Relaxed structures from a DFT study of interstitial Ti in Zn4SeS3 (P-43m)

They can include metastable forms and reference structures, such as a clean host or a free molecule. Learned potentials proposed many of the starting structures, and made any amorphous part.

A periodic cell (S36Se12TiZn48, charge +2, atomic moments summing to 1.6 μB), relaxed in r2SCAN:
97
Lattice="5.4591 10.9182 5.4591 5.4591 5.4591 -10.9182 -5.4591 10.9182 -5.4591" pbc="T T T"
Zn 1.225 17.985 -14.83
S 2.724 10.925 -13.642
Zn 4.054 12.266 -12.284
Zn 1.389 14.959 -12.34
Zn 4.007 23.198 -12.294
Se 0.036 16.411 -10.953
Se -0.014 10.925 -10.9
S 2.759 13.675 -10.949
S 2.738 19.116 -10.923
Zn 1.444 12.324 -9.575
Zn -1.393 15.017 -9.584
Zn 3.996 9.57 -9.536
Zn 6.862 12.329 -9.506
Zn 4.073 15.002 -9.514
Zn 1.413 17.795 -9.507
Zn 6.854 17.792 -9.516
Zn 4.068 20.456 -9.516
Zn 6.84 23.235 -9.484
S 0.106 13.754 -8.28
S 0.003 8.189 -8.188
S 8.168 10.899 -8.191
S 2.709 10.957 -8.172
S 5.462 13.661 -8.195
S 2.76 16.417 -8.192
S 8.186 16.392 -8.179
S 5.459 19.123 -8.195
S 2.727 21.843 -8.194
S 5.445 24.563 -8.182
S 5.353 8.293 -8.096
S -2.736 10.932 -8.083
Zn -1.213 12.527 -6.989
Zn 1.418 9.492 -6.889
Zn 4.077 12.341 -6.852
Zn 6.845 14.99 -6.86
Zn 4.07 17.817 -6.852
Zn 9.497 17.815 -6.877
Zn 6.837 20.439 -6.862
Zn 1.402 20.452 -6.86
Zn 4.034 23.224 -6.85
Zn 4.004 6.847 -6.822
Zn 6.864 9.56 -6.798
Zn 1.474 15.035 -6.846
S 2.725 2.737 -5.452
Se -0.011 5.466 -5.456
S -2.727 8.232 -5.454
Se -5.43 10.925 -5.453
Ti -2.722 10.927 -5.457
Se 0.001 10.94 -5.451
S -2.731 13.616 -5.454
S 2.738 13.662 -5.454
S 8.184 13.662 -5.464
Se -0.014 16.36 -5.484
Se 5.448 16.389 -5.462
S 8.18 19.112 -5.458
S 2.713 8.21 -5.433
Se 5.454 10.952 -5.434
S 2.726 19.131 -5.443
Zn 1.442 6.805 -4.073
Zn 1.413 17.739 -4.115
Zn 6.854 17.764 -4.07
Zn 4.07 9.539 -4.044
Zn 6.861 12.337 -4.042
Zn 1.442 12.374 -4.015
Zn 9.491 14.946 -4.034
Zn -1.381 14.997 -4.035
Zn 4.067 14.996 -4.049
Zn 4.068 20.428 -4.041
Zn -1.203 9.336 -3.929
S -2.724 10.932 -2.824
S -0.101 19.016 -2.823
S -0.014 2.745 -2.728
S 2.759 5.435 -2.727
S 5.466 8.204 -2.727
S 2.735 10.934 -2.719
S 0.013 13.676 -2.723
S 5.453 13.66 -2.725
S 2.724 16.395 -2.731
S 8.188 16.378 -2.732
S 0.1 8.1 -2.637
Zn 1.218 20.226 -1.525
Zn 1.385 4.065 -1.426
Zn 4.072 6.875 -1.414
Zn 1.446 9.549 -1.357
Zn 4.076 12.334 -1.383
Zn -1.377 12.361 -1.402
Zn 1.417 15.002 -1.384
Zn 6.84 14.976 -1.405
Zn 4.075 17.767 -1.427
Se 0.021 5.439 0.022
S 2.735 8.18 0.001
Se -0.005 10.935 -0.015
Se 5.475 10.928 0.019
S 2.726 13.65 0
Se 0.008 16.399 0.001
Zn 4.012 9.557 1.363
Zn 6.84 12.359 1.407
Zn 4.035 14.982 1.388

A periodic cell (S36Se12TiZn48, atomic moments summing to 1.6 μB), relaxed in r2SCAN:
97
Lattice="5.4591 10.9182 5.4591 5.4591 5.4591 -10.9182 -5.4591 10.9182 -5.4591" pbc="T T T"
Zn 1.187 17.791 -14.971
S 2.738 10.93 -13.631
Zn 2.236 19.668 -13.106
Zn 4.075 12.312 -12.295
Zn 1.34 14.914 -12.255
Zn 4.062 23.331 -12.241
Zn 4.012 17.911 -12.071
S 2.734 8.198 -10.915
Se 0.008 10.925 -10.916
Se 5.468 10.923 -10.888
S 2.746 13.645 -10.906
Se 0.002 16.396 -10.902
Se 5.45 16.384 -10.907
Se 5.439 21.841 -10.898
S 2.651 19.168 -10.742
Zn 4.043 9.537 -9.498
Zn 1.426 12.308 -9.514
Zn 6.815 12.409 -9.51
Zn -1.397 14.984 -9.521
Zn 4.042 14.997 -9.485
Zn 6.858 17.783 -9.501
Zn 6.851 23.223 -9.503
Zn 1.369 17.767 -9.431
Zn 4.046 20.466 -9.445
S 2.721 5.469 -8.153
S 0.022 8.21 -8.176
S 5.379 8.209 -8.15
S 2.732 10.94 -8.162
S 0.033 13.657 -8.214
S 5.422 13.685 -8.163
S 8.173 16.373 -8.185
S 5.467 19.109 -8.167
S 2.7 21.857 -8.154
S 5.442 24.548 -8.176
S 8.09 11.156 -8.069
S 2.708 16.362 -8.141
Zn -1.383 12.267 -7.043
Zn 1.45 9.51 -6.867
Zn 4.065 17.764 -6.853
Zn 9.49 17.774 -6.864
Zn 1.388 20.425 -6.859
Zn 6.862 20.441 -6.851
Zn 4.031 6.876 -6.819
Zn 4.168 12.246 -6.785
Zn 1.4 14.95 -6.805
Zn 6.85 14.974 -6.84
Zn 4.031 23.226 -6.841
S -2.775 13.538 -5.693
Se 5.595 10.785 -5.567
S 2.804 13.649 -5.48
Se 10.874 16.331 -5.485
S 2.721 19.083 -5.465
S 2.726 2.734 -5.437
Se 0.007 5.457 -5.45
S 2.721 8.215 -5.424
Se -0.016 10.956 -5.412
S 8.154 13.681 -5.396
Se -0.032 16.349 -5.413
Se 5.475 16.4 -5.439
Zn 1.42 6.854 -4.059
Zn -1.402 9.355 -4.075
Zn 4.165 9.566 -4.115
Zn 6.774 12.248 -4.107
Zn 1.637 12.284 -4.057
Zn 4.081 20.394 -4.104
Zn 4.096 14.979 -4.05
Zn 9.486 14.978 -4.018
Zn 1.394 17.77 -4.049
Zn 6.88 17.784 -4.045
Zn -1.511 15.245 -3.86
Ti -1.569 12.621 -3.81
S -2.752 10.741 -2.781
S 2.727 21.768 -2.79
S 2.74 5.463 -2.724
S 0.028 8.162 -2.714
S 5.428 8.179 -2.685
S 2.814 10.869 -2.7
S 0.311 13.605 -2.697
S 5.456 13.64 -2.718
S 2.764 16.396 -2.734
S -0.002 19.115 -2.733
Zn 1.341 4.108 -1.457
Zn 4.043 6.864 -1.361
Zn 1.406 9.545 -1.407
Zn 4.085 12.323 -1.375
Zn 6.851 14.963 -1.396
Zn 4.098 17.773 -1.413
Zn 1.396 20.425 -1.419
Zn 1.503 15.066 -1.308
S 2.711 8.216 -0.002
Se 5.462 10.908 0.02
S 2.756 13.651 0.039
S 2.716 19.06 -0.039
Zn 4.043 9.52 1.4
Zn 6.857 12.31 1.402
Zn 4.067 14.993 1.419
S 5.443 13.635 2.726

A periodic cell (S36Se12TiZn48, charge -1, atomic moments summing to 0.8 μB), relaxed in r2SCAN:
97
Lattice="5.4591 10.9182 5.4591 5.4591 5.4591 -10.9182 -5.4591 10.9182 -5.4591" pbc="T T T"
Zn 1.201 17.748 -14.999
S -0.004 13.639 -13.628
Zn 2.243 19.656 -13.101
Zn 1.39 14.953 -12.294
Zn 4.065 23.336 -12.236
Zn 3.904 18.02 -12.102
Se 5.387 16.433 -10.952
S 2.759 8.204 -10.917
Se 0.025 10.931 -10.91
S -2.721 13.671 -10.878
S 2.758 13.655 -10.912
Se 0.033 16.4 -10.901
Se 5.45 21.84 -10.897
S 2.615 19.242 -10.63
Zn 4.066 9.543 -9.495
Zn 1.442 12.324 -9.513
Zn 6.824 12.423 -9.499
Zn -1.373 15.003 -9.509
Zn 4.051 15.027 -9.501
Zn 6.819 17.783 -9.545
Zn 6.863 23.234 -9.511
Zn 1.384 17.777 -9.406
Zn 4.056 20.497 -9.409
S 0.045 8.214 -8.185
S 5.395 8.189 -8.17
S 2.755 10.952 -8.163
S 0.037 13.652 -8.207
S 5.43 13.722 -8.178
S 8.159 16.384 -8.213
S 5.486 19.126 -8.157
S 2.736 5.473 -8.141
S 2.709 16.355 -8.128
S -0.025 19.088 -8.111
S 2.714 21.897 -8.118
S 8.076 11.209 -8.038
Zn -1.369 12.224 -7.045
Zn 1.461 9.524 -6.859
Zn 4.077 17.764 -6.867
Zn 1.402 20.435 -6.853
Zn 4.052 6.885 -6.809
Zn 4.192 12.272 -6.801
Zn 1.378 14.968 -6.789
Zn 6.875 14.979 -6.837
Zn 6.887 20.449 -6.847
Zn 4.053 23.258 -6.815
S -2.804 13.421 -5.722
Se 5.57 10.81 -5.546
S 2.818 13.655 -5.508
Se 10.858 16.308 -5.514
S 2.729 19.073 -5.476
Se 0.019 5.47 -5.445
S 2.739 8.22 -5.413
Se 0.013 10.952 -5.414
S 8.161 13.685 -5.376
Se -0.063 16.347 -5.396
Se 5.487 16.403 -5.437
Zn -1.383 9.339 -4.128
Zn 4.194 9.555 -4.084
Zn 6.784 12.247 -4.1
Zn 1.662 12.289 -4.062
Zn 4.096 14.975 -4.058
Zn 1.387 17.754 -4.065
Zn 4.092 20.381 -4.118
Zn 1.441 6.854 -4.046
Zn 9.499 14.982 -4.006
Zn 6.902 17.788 -4.05
Zn -1.56 15.213 -3.823
Ti -1.573 12.678 -3.742
S -2.78 10.687 -2.912
S 2.739 21.744 -2.814
S -2.706 5.481 -2.715
S 2.752 5.459 -2.709
S 0.039 8.167 -2.724
S 2.828 10.854 -2.703
S 0.406 13.587 -2.687
S 5.468 13.646 -2.711
S 2.779 16.399 -2.748
S -0.001 19.11 -2.747
Zn 1.392 4.065 -1.421
Zn -1.365 6.86 -1.376
Zn 1.374 9.585 -1.405
Zn 4.076 12.326 -1.376
Zn 6.858 14.968 -1.388
Zn 4.116 17.766 -1.442
Zn 1.402 20.417 -1.436
Zn 4.035 6.87 -1.336
Zn 1.51 15.056 -1.324
S 2.724 19.036 -0.081
Se 0.036 5.463 0.026
S 2.687 8.237 -0.009
Se 5.468 10.923 0.022
S 2.774 13.656 0.053
Zn 4.04 9.518 1.394
Zn 6.87 12.313 1.411
Zn 4.084 14.994 1.424
S 5.456 13.64 2.73
Zn 4.035 12.309 4.034

A periodic cell (S36Se12TiZn48, charge +1, atomic moments summing to 2.3 μB), relaxed in r2SCAN:
97
Lattice="5.4591 10.9182 5.4591 5.4591 5.4591 -10.9182 -5.4591 10.9182 -5.4591" pbc="T T T"
Zn 1.227 17.922 -14.842
S 2.725 10.924 -13.646
S -0.007 13.652 -13.646
Zn 4.054 12.273 -12.29
Zn 1.396 14.975 -12.337
Zn 4.013 23.202 -12.299
Se -0.004 10.931 -10.916
S 2.756 13.669 -10.942
Se 0.02 16.404 -10.941
S 2.739 19.119 -10.911
Zn 1.443 12.323 -9.566
Zn -1.403 15.008 -9.577
Zn 4.004 9.556 -9.542
Zn 6.864 12.317 -9.51
Zn 4.072 14.997 -9.517
Zn 1.411 17.788 -9.51
Zn 4.066 20.461 -9.512
Zn 6.86 23.252 -9.504
S 0.089 13.739 -8.274
S 0.005 8.198 -8.194
S -2.726 10.927 -8.152
S 8.173 10.896 -8.192
S 2.723 10.95 -8.182
S 5.461 13.652 -8.198
S 2.76 16.41 -8.19
S 8.174 16.387 -8.194
S 5.46 19.123 -8.195
S 2.729 21.845 -8.183
S 5.363 8.28 -8.108
Zn -1.228 12.463 -6.99
Zn 1.408 9.511 -6.885
Zn 4.069 12.342 -6.851
Zn 1.458 15.018 -6.854
Zn 6.846 14.982 -6.866
Zn 1.4 20.446 -6.858
Zn 6.845 20.442 -6.863
Zn 4.051 23.241 -6.857
Zn 4.007 6.849 -6.828
Zn 6.862 9.548 -6.806
Zn 4.076 17.808 -6.849
Se -0.009 5.473 -5.463
S -2.73 8.232 -5.453
Ti -2.731 10.924 -5.457
Se 0.04 10.937 -5.455
S -2.734 13.623 -5.467
S 8.175 13.653 -5.463
Se -0.011 16.357 -5.48
Se 5.464 16.389 -5.46
Se 10.88 16.384 -5.45
S 2.73 19.122 -5.451
S 8.179 19.11 -5.469
S 2.715 8.209 -5.439
Se 5.455 10.949 -5.437
S 2.74 13.666 -5.449
Zn 1.435 6.82 -4.071
Zn -1.401 14.969 -4.059
Zn 1.409 17.743 -4.105
Zn 6.863 17.778 -4.06
Zn 4.066 20.445 -4.054
Zn 4.066 9.536 -4.048
Zn 6.862 12.332 -4.039
Zn 1.429 12.354 -4.026
Zn 4.069 15.003 -4.049
Zn 9.49 14.956 -4.042
Zn -1.224 9.4 -3.924
S -2.728 10.937 -2.757
S -0.091 19.029 -2.814
S 2.747 5.437 -2.731
S 5.464 8.197 -2.729
S 2.741 10.931 -2.716
S 0.011 13.673 -2.724
S 5.453 13.659 -2.724
S 2.735 16.403 -2.726
S 8.179 16.377 -2.725
S 0.088 8.114 -2.645
Zn 1.217 20.312 -1.527
Zn 1.388 4.05 -1.42
Zn 4.07 6.857 -1.418
Zn 1.438 9.544 -1.361
Zn 4.073 12.334 -1.384
Zn -1.39 12.352 -1.403
Zn 1.412 15.007 -1.393
Zn 6.842 14.98 -1.4
Zn 4.065 17.806 -1.403
Se 0.017 5.44 0.013
S 2.736 8.174 -0.004
Se -0.003 10.936 -0.007
Se 5.471 10.928 0.009
S 2.728 13.661 -0.002
S 8.18 13.652 0
Se 0.008 16.398 0.006
Zn 4.02 9.55 1.362
Zn 1.394 12.338 1.394
Zn 6.861 12.331 1.413
Zn 4.048 14.988 1.389
S 5.447 13.654 2.72
Zn 4.039 12.334 4.034

A periodic cell (S36Se12TiZn48, charge +3, atomic moments summing to 0.9 μB), relaxed in r2SCAN:
97
Lattice="5.4591 10.9182 5.4591 5.4591 5.4591 -10.9182 -5.4591 10.9182 -5.4591" pbc="T T T"
Zn 1.235 17.986 -14.765
S -0.009 13.644 -13.633
Zn 4.055 12.244 -12.267
Zn 1.379 14.94 -12.306
Zn 4.011 23.19 -12.292
Se 0.037 16.42 -10.954
Se 5.487 10.879 -10.882
S 2.767 13.662 -10.941
S 2.739 19.113 -10.914
Zn 1.44 12.3 -9.591
Zn -1.402 15.026 -9.602
Zn 3.992 9.557 -9.528
Zn 6.864 12.326 -9.501
Zn 4.073 14.993 -9.502
Zn 1.419 17.788 -9.499
Zn 6.862 17.779 -9.509
Zn 4.083 20.451 -9.515
Zn 6.832 23.228 -9.467
S 0.109 13.752 -8.307
S 2.699 10.95 -8.168
S 8.174 10.891 -8.193
S 5.457 13.644 -8.192
S 2.761 16.405 -8.185
S 8.194 16.372 -8.174
S 5.466 19.112 -8.194
S 2.731 21.832 -8.198
S 5.354 8.299 -8.075
S -2.724 10.922 -8.087
Zn -1.231 12.534 -7.063
Zn 1.421 9.478 -6.9
Zn 1.465 15.026 -6.853
Zn 6.839 14.974 -6.863
Zn 1.394 20.435 -6.882
Zn 6.843 20.428 -6.869
Zn 4.028 23.212 -6.855
Zn 3.996 6.847 -6.819
Zn 6.879 9.573 -6.78
Zn 4.082 12.324 -6.846
Zn 4.08 17.801 -6.85
S -2.726 8.292 -5.456
Se -5.373 10.927 -5.455
Ti -2.727 10.919 -5.457
Se -0.085 10.929 -5.456
S -2.727 13.548 -5.455
S 2.716 13.636 -5.467
S 8.197 13.664 -5.466
Se -0.027 16.338 -5.487
Se 5.443 16.366 -5.464
S 2.713 19.114 -5.456
S 8.186 19.097 -5.455
Se 5.441 21.831 -5.454
S 2.701 8.211 -5.43
Se 5.459 10.949 -5.424
Zn 1.439 6.793 -4.075
Zn 4.049 14.97 -4.066
Zn 1.412 17.72 -4.122
Zn 6.853 17.739 -4.081
Zn 4.081 20.39 -4.085
Zn 4.074 9.532 -4.046
Zn 6.87 12.336 -4.038
Zn 1.437 12.372 -4.005
Zn 9.487 14.927 -4.018
Zn -1.364 14.986 -4.011
Zn -1.223 9.318 -3.854
S -2.721 10.925 -2.825
S -0.102 19.004 -2.834
S 2.757 5.424 -2.726
S -2.726 5.462 -2.728
S 5.457 8.187 -2.735
S 2.724 10.923 -2.731
S 0.015 13.657 -2.712
S 5.451 13.657 -2.733
S 2.722 16.386 -2.731
S 8.195 16.374 -2.737
S 5.468 19.103 -2.741
S 0.108 8.082 -2.62
Zn 1.231 20.238 -1.601
Zn 4.088 17.757 -1.452
Zn 1.375 4.068 -1.438
Zn 4.07 6.866 -1.413
Zn 4.072 12.324 -1.404
Zn -1.353 12.368 -1.358
Zn 1.429 14.986 -1.375
Zn 6.84 14.97 -1.411
Zn 1.456 9.545 -1.346
S 2.736 8.166 0.001
Se 0.001 10.917 -0.003
Se 5.472 10.911 0.002
S 2.73 13.633 -0.001
S 8.183 13.648 0.001
Se 0.024 16.4 -0.001
Se 5.442 16.384 -0.001
Zn 4.013 9.55 1.354
Zn 6.822 12.353 1.375
Zn 4.034 14.975 1.38
S 5.453 13.656 2.721
Zn 4.019 12.371 4.006

A periodic cell (S18Se6TiZn24, atomic moments summing to 1.6 μB), relaxed in r2SCAN with forces of up to 0.13 eV/Å left:
49
Lattice="-5.4591 -5.4591 5.4591 -5.4591 5.4591 5.4591 -5.4591 0 -10.9182" pbc="T T T"
S -8.185 -0.048 -8.172
Zn -9.521 -1.429 -6.795
Zn -6.868 1.343 -6.845
Se -5.437 -0.032 -5.458
S -8.139 2.76 -5.523
Se -10.939 -0.012 -5.403
S -8.316 -2.643 -5.232
Zn -9.415 1.375 -4.128
Zn -6.823 -1.407 -3.995
Zn -9.656 -3.962 -3.9
S -10.553 3.029 -2.995
S -8.17 0.009 -2.708
S -2.71 -0.029 -2.727
S -5.439 2.637 -2.681
S -11.002 -2.694 -2.624
Zn -12.065 1.796 -1.862
Zn -6.797 -4.013 -1.394
Zn -9.494 -1.399 -1.379
Zn -4.011 -1.412 -1.36
Zn -9.366 4.166 -1.387
Zn -6.862 1.364 -1.348
Ti -13.428 0.357 -0.42
S -8.178 -2.754 0.004
Se -5.46 -0.055 0.012
S -8.182 2.725 0.001
Se -10.843 -0.033 0.053
Zn -1.37 -1.343 1.349
Zn -9.498 -4.094 1.399
Zn -6.868 -1.424 1.415
Zn -4.059 1.335 1.404
Zn -9.496 1.392 1.427
Zn -6.859 4.037 1.396
Zn -12.187 -1.469 1.462
S -5.441 -2.718 2.733
S -13.547 0.089 2.671
S -5.614 2.542 2.692
S -8.222 -0.068 2.752
S -10.849 2.746 2.754
Zn -6.855 -4.044 4.008
Zn -4.268 3.817 3.969
Zn -9.536 -1.452 4.089
Zn -6.952 1.295 4.127
Se -5.424 -5.407 5.388
S -8.2 -2.803 5.449
Se -10.936 -0.027 5.446
S -8.178 2.706 5.52
Zn -6.906 -1.46 6.856
Zn -9.545 1.352 6.889
S -8.443 -0.292 8.089

A periodic cell (S18Se6TiZn24, atomic moments summing to 1.6 μB), relaxed in r2SCAN with forces of up to 0.18 eV/Å left:
49
Lattice="-5.4591 -5.4591 5.4591 -5.4591 5.4591 5.4591 -5.4591 0 -10.9182" pbc="T T T"
S -8.095 -0.113 -8.09
Zn -9.462 -1.465 -6.8
Zn -6.816 1.339 -6.806
S -8.14 -2.807 -5.426
Se -10.85 -0.03 -5.436
Se -5.414 -0.048 -5.411
S -8.117 2.698 -5.409
Se -10.861 5.439 -5.371
Zn -6.815 -1.47 -4.068
Zn -9.487 1.385 -4.063
Zn -9.471 -4.081 -3.995
Zn -12.202 -1.4 -4
Zn -4.055 1.362 -4.011
Zn -12.251 4.003 -4.01
S -8.231 -0.122 -2.776
S -10.883 -2.784 -2.667
S -13.589 -0.041 -2.686
S -10.858 2.675 -2.695
S -5.437 2.711 -2.707
S -2.743 0.029 -2.622
Zn -6.925 1.164 -1.454
Zn -6.837 -4.038 -1.38
Zn -4.019 -1.515 -1.372
Zn -12.263 1.353 -1.374
Zn -9.493 4.039 -1.383
Zn -9.516 -1.464 -1.344
Zn -14.902 -1.387 -1.289
Zn -5.51 2.759 -0.09
S -8.199 -2.788 0.045
Se -5.486 -0.197 -0.031
Se -10.878 -0.039 0.034
S -8.174 2.713 0.007
Zn -6.824 -1.527 1.434
Zn -12.283 -1.411 1.443
Zn -9.484 1.378 1.394
Ti -4.039 1.441 1.431
Zn -6.852 4.131 1.588
S -8.077 0.041 2.687
S -10.878 2.68 2.719
S -5.396 -2.777 2.779
S -13.602 -0.025 2.777
S -5.49 2.807 2.954
Zn -6.755 -4.084 4.121
Zn -9.312 -1.288 4.05
Zn -6.825 1.382 4.161
S -7.985 -2.647 5.423
Se -10.888 0.065 5.487
S -8.146 2.69 5.532
Zn -9.455 1.378 6.929

A periodic cell (S36Se12TiZn48, charge +3, atomic moments summing to 0.9 μB), relaxed in r2SCAN:
97
Lattice="5.4591 10.9182 5.4591 5.4591 5.4591 -10.9182 -5.4591 10.9182 -5.4591" pbc="T T T"
Zn 1.406 17.78 -14.963
S 0.022 13.69 -13.643
S 2.725 16.384 -13.645
Zn 4.028 12.32 -12.311
Zn 1.409 15.007 -12.298
Zn 4.039 17.765 -12.326
Zn 4.011 23.215 -12.292
S 2.719 8.225 -10.886
Se -0.017 10.918 -10.895
S 2.708 13.647 -10.906
Se -0.007 16.403 -10.894
Se 5.445 16.369 -10.909
S 2.724 19.104 -10.904
Zn -1.375 14.931 -9.561
Zn 4.106 20.431 -9.589
Zn 4.062 9.547 -9.5
Zn 1.404 12.315 -9.499
Zn 6.83 12.285 -9.46
Zn 4.048 14.95 -9.528
Zn 1.445 17.744 -9.521
Zn 6.771 17.823 -9.524
Zn 6.867 23.25 -9.489
S 2.851 21.956 -8.291
S 2.733 5.473 -8.172
S -0.005 8.2 -8.182
S 5.455 8.194 -8.193
S -2.725 10.939 -8.171
S 2.725 10.927 -8.174
S 8.173 10.91 -8.163
S 5.445 13.644 -8.173
S -0.005 13.662 -8.171
S 2.735 16.373 -8.177
S 5.423 19.149 -8.161
S 8.18 21.834 -8.182
S 8.06 16.486 -8.076
S -0.001 19.113 -8.076
Zn 1.609 20.622 -7.069
Zn 4.063 6.881 -6.855
Zn 1.405 9.537 -6.851
Zn 1.442 14.944 -6.904
Zn 4.065 17.758 -6.885
Zn 6.824 9.487 -6.836
Zn -1.377 12.329 -6.828
Zn 4.038 12.3 -6.841
Zn 6.768 14.974 -6.799
Zn 9.512 17.83 -6.792
Zn 6.863 20.461 -6.835
Zn 4.136 23.302 -6.832
Se -0.008 10.908 -5.452
S -2.722 13.663 -5.455
S 8.194 13.69 -5.475
Se 0 16.469 -5.45
Ti 0.006 19.116 -5.47
S 2.617 19.115 -5.452
S 2.726 8.191 -5.442
Se 5.456 10.913 -5.433
S 2.71 13.658 -5.446
Se 5.419 16.413 -5.41
Zn 1.335 6.889 -4.097
Zn -1.42 9.524 -4.056
Zn 4.002 9.554 -4.069
Zn 1.362 12.324 -4.077
Zn 6.851 12.372 -4.107
Zn 4.091 14.917 -4.062
Zn -1.457 14.951 -4.007
Zn 9.523 15.006 -4.04
Zn 6.875 17.791 -4.036
Zn 4.069 20.472 -4.006
Zn 1.588 17.603 -3.843
S 2.622 5.357 -2.828
S -0.006 19.12 -2.831
S -0.015 8.188 -2.718
S 2.715 10.939 -2.727
S 5.477 13.623 -2.7
S -0.01 13.658 -2.731
S 2.834 16.277 -2.613
Zn 3.831 6.686 -1.568
Zn 1.345 4.012 -1.368
Zn 1.356 9.56 -1.446
Zn 4.022 12.333 -1.426
Zn 1.378 14.92 -1.359
Zn 6.871 15.001 -1.397
Zn 1.426 20.48 -1.376
Zn 4.115 17.822 -1.339
Se -0.002 0.01 -0.002
Se 0.004 5.482 -0.001
S 2.816 8.201 0.003
Se 5.467 10.828 0.01
S 2.73 13.611 0.024
S 8.173 13.627 -0.011
Se 0.03 16.412 -0.024
Se 5.451 16.353 0.009
S 2.715 19.113 -0.004
Zn 4.035 14.98 1.406
Zn 6.905 12.357 1.456
Zn 3.845 9.695 1.607
S 5.431 13.627 2.721

A periodic cell (S18Se6TiZn24, charge +4), relaxed in HSE06:
49
Lattice="-5.4591 -5.4591 5.4591 -5.4591 5.4591 5.4591 -5.4591 0 -10.9182" pbc="T T T"
Zn -6.921 1.419 -6.857
Se -5.428 0.094 -5.481
S -8.22 2.744 -5.468
S -8.121 -2.762 -5.36
Se -10.911 -0.002 -5.412
Zn -9.526 1.42 -4.086
Zn -9.82 -4.02 -4.041
Zn -6.863 -1.096 -4.036
S -5.54 -2.761 -2.77
S -10.9 2.769 -2.758
S -10.995 -2.652 -2.679
S -2.697 0.032 -2.739
S -8.222 0.091 -2.668
Zn -12.324 1.402 -1.639
Zn -9.381 -1.522 -1.54
Zn -6.807 1.42 -1.357
Zn -9.697 3.869 -1.181
Zn -6.872 -4.025 -1.083
Zn -3.792 -1.154 -1.15
Se -10.916 0.035 0.026
Se -5.473 0.005 0.029
Se -0.028 -0.001 -0.032
S -8.12 2.776 0.024
S -8.245 -2.658 0.078
Zn -12.307 -1.629 1.406
Zn -6.837 -1.374 1.444
Zn -1.413 -1.367 1.388
Ti -12.292 1.39 1.399
Zn -9.248 1.408 1.438
Zn -4.067 1.453 1.39
Zn -9.517 -4.044 1.476
Zn -6.792 4.089 1.475
S -5.466 -2.74 2.721
S -2.708 0.038 2.699
S -13.602 0.097 2.698
S -10.896 -2.717 2.781
S -8.14 0.005 2.794
S -5.437 2.733 2.755
Zn -4.289 -1.143 3.803
Zn -6.871 -4.004 4.072
Zn -9.493 -1.374 4.084
Zn -6.803 1.432 4.095
S -8.202 -2.717 5.454
Se -10.88 -0.007 5.497
S -8.155 2.713 5.486
Zn -6.923 -1.377 6.82
Zn -9.518 1.437 6.862
S -8.223 0.002 8.172
Zn -9.532 -1.379 9.509

A periodic cell (S18Se6TiZn24, charge +3, net moment 1 μB), relaxed in HSE06:
49
Lattice="-5.4591 -5.4591 5.4591 -5.4591 5.4591 5.4591 -5.4591 0 -10.9182" pbc="T T T"
S -8.177 0 -8.174
Zn -6.885 1.388 -6.838
S -8.188 -2.832 -5.461
Se -10.9 0.008 -5.455
Se -5.475 0.006 -5.465
S -8.186 2.875 -5.462
Zn -9.489 1.387 -4.082
Zn -6.828 -1.401 -4.029
Zn -9.687 -3.84 -3.862
S -10.81 2.853 -2.851
S -5.448 -2.711 -2.726
S -8.197 0.001 -2.745
S -2.683 -0.028 -2.702
S -11.021 -2.609 -2.613
S -13.68 0.031 -2.608
S -5.345 2.599 -2.611
Zn -12.149 1.625 -1.603
Zn -6.805 -4.005 -1.379
Zn -9.474 -1.376 -1.377
Zn -4.038 -1.405 -1.391
Zn -9.495 4.112 -1.394
Zn -6.869 1.335 -1.344
S -8.212 -2.743 -0.008
Se -5.459 -0.058 0
Se -16.273 0.034 -0.016
Ti -13.642 0.002 -0.005
Se -11.02 0.031 0.012
S -8.226 2.72 -0.046
Zn -4.048 1.335 1.345
Zn -6.905 4.063 1.345
Zn -9.459 -4.129 1.399
Zn -6.881 -1.405 1.391
Zn -1.441 -1.373 1.374
Zn -9.501 1.46 1.446
Zn -12.107 -1.592 1.62
S -13.613 0.033 2.605
S -5.572 2.599 2.61
S -5.468 -2.711 2.725
S -8.235 -0.028 2.7
Zn -4.27 3.865 3.842
Zn -6.875 -3.999 4.012
Zn -4.09 -1.4 4.028
Zn -9.472 -1.396 4.115
Zn -6.918 1.33 4.059
S -8.151 -2.739 5.503
Se -10.918 -0.009 5.459
S -8.162 2.717 5.466
Zn -9.572 1.454 6.836
Zn -6.879 -1.349 6.851

A periodic cell (S18Se6TiZn24, charge +2, net moment 2 μB), relaxed in HSE06:
49
Lattice="-5.4591 -5.4591 5.4591 -5.4591 5.4591 5.4591 -5.4591 0 -10.9182" pbc="T T T"
S -8.184 -0.002 -8.176
Zn -6.888 1.386 -6.833
S -8.194 -2.78 -5.46
Se -5.46 0.003 -5.472
S -8.2 2.821 -5.47
Se -10.918 0.002 -5.446
Zn -6.83 -1.402 -4.05
Zn -9.489 1.385 -4.085
Zn -9.689 -3.853 -3.9
S -8.185 -0.002 -2.751
S -10.825 2.833 -2.835
S -5.444 -2.713 -2.734
S -2.691 -0.019 -2.704
S -11.013 -2.621 -2.622
S -13.693 0.022 -2.621
S -5.364 2.622 -2.64
Zn -12.138 1.597 -1.541
Zn -6.813 -4.024 -1.401
Zn -9.466 -1.38 -1.378
Zn -4.043 -1.406 -1.395
Zn -6.867 1.347 -1.361
Zn -9.484 4.107 -1.41
S -8.193 -2.749 -0.01
Se -16.327 0.023 -0.015
Ti -13.644 0.007 -0.001
Se -10.924 0.031 0
Se -5.46 -0.047 -0.003
S -8.208 2.73 -0.043
Zn -6.898 4.075 1.349
Zn -9.465 -4.118 1.395
Zn -6.876 -1.405 1.393
Zn -1.431 -1.372 1.371
Zn -4.049 1.343 1.353
Zn -9.498 1.45 1.427
Zn -12.111 -1.555 1.548
S -13.622 0.036 2.639
S -5.575 2.607 2.619
S -5.472 -2.708 2.73
S -8.225 -0.024 2.71
Zn -4.278 3.861 3.888
Zn -6.864 -4.012 4.039
Zn -4.086 -1.397 4.044
Zn -9.486 -1.394 4.104
Zn -6.917 1.337 4.07
S -8.166 -2.73 5.499
Se -10.912 0.002 5.461
S -8.178 2.717 5.471
Zn -6.9 -1.346 6.876
Zn -9.556 1.438 6.866
